First-principles data

We ran DFT-r2SCAN on interstitial Li in TiC (space group Fm-3m) and found that its QTAIM atomic charge q(Li) is 0.76 e, its local magnetic moment on Li is 0 μB, its relaxation volume is 8.4 Å3, its minimum Li-C distance is 1.89 Å and its minimum Li-Ti distance is 2.06 Å. We ran DFT-r2SCAN on lithium diffusion via vacancies in Mo3Si (space group Pm-3n) (on Mo's site, paired with a vacancy of Mo) and found that its q_Bader(Li) at the transition state is 0.81 e, its magnetic moment of Li at the transition state is 0 μB, its transition-state relaxation volume is -7.0 Å3, its closest Li-Mo contact in the saddle-point configuration is 2.42 Å and its closest Li-Si contact in the saddle-point configuration is 2.46 Å. When a lanthanum–lithium defect pair (La(Hf)–Li(i)) in m-HfO2 (charge 0, atom: Li with 4 O at 1.82 to 1.99 Å and 4 Hf at 2.50 to 2.82 Å, part of the defect) is calculated with DFT-r2SCAN, the ground-state Bader charge of Li is 0.82 e. We ran DFT-r2SCAN on a lithium–tin defect pair (Li(Ga)–Sn(Ga)) in wurtzite GaN (charge -1, atom: Li with 4 N at 2.00 to 2.05 Å, part of the defect) and found that its ground-state Bader charge of Li is 0.83 e.